Simulation summary

Q: What does HSEsol give for a substitutional silver impurity at the magnesium site (site 2 of 6) in Mg3ZnO4 in R3m, #160 (x_Ag = 16.7%)?
A: The computed HOMO-LUMO gap is 1.711 eV, the net spin magnetic moment per cell is 1 μB and the maximum local spin moment is 0.409 μB.

Q: What does r2SCAN+rVV10 give for a substitutional antimony impurity at the molybdenum site (site 1 of 3) in WMo3SSe7 in Pm, #6 (1 of 12 replaced)?
A: The computed HOMO-LUMO gap is 0.046 eV.

Task: estimate the vdW-DF-cx result for Si substituting for Ga (next to 4 N) in Ga2NP in R3m (1 in 16).
Answer: computed HOMO-LUMO gap 0.000 eV

Task: estimate the HSE06+D3(BJ) result for a substitutional arsenic impurity at the sulfur site (site 3 of 5) in Mo4S5Se2Te in P3m1, #156 (1 of 15 replaced).
Answer: computed HOMO-LUMO gap 0.000 eV

Task: estimate the DFT-HSE06 result for a substitutional antimony impurity at the selenium site in ZnAlAsSe in R3m, #160 (1 of 7 replaced).
Answer: computed HOMO-LUMO gap 0.000 eV

Task: estimate the DFT-HSE06 result for a substitutional bromine impurity at the sulfur site in tolovkite (IrSbS) in P213, #198 (1 of 8 replaced).
Answer: computed HOMO-LUMO gap 0.000 eV

Task: estimate the DFT-r2SCAN result for a substitutional lead impurity at the indium site (site 6 of 7) in In7GaAs6Sb2 in Pm, #6 (1 of 14 replaced).
Answer: computed HOMO-LUMO gap 0.000 eV

Task: estimate the vdW-DF-cx result for CdHg2S3 in Cc.
Answer: computed HOMO-LUMO gap 0.000 eV